HfTaSe2Te2 (Cm), two-dimensional (2D) nanosheet, 1L by r2SCAN+D3(BJ) -> cleavage energy E_cl 0.41 J/m^2